DFT results

A surface Ni atom (bonded to 4 Si, and to S of the adsorbate; 0.2 Å above the adsorbate-free surface's top heavy atom) beside intact adsorbed SO2 on clean (010) face of orthorhombic NiSi (Pnma, shortest axis b) (coverage 0.89 per nm²) was studied in PBEsol ΔSCF on r2SCAN+rVV10 geometries (remark: its lab check passed, but had no case like this; the thin slab distorts; the surface is metastable, as it has a lower form; its calibration, in a metal, may not carry over), where its core-level Ni 2p3/2 binding energy (from the Fermi level, calibrated to one measured line) equals 853.13 eV.